First-principles data

BaInGa3 in I-4m2 | AM05 | density of states within about 0.2 eV of the Fermi level 0.242 states/eV per atom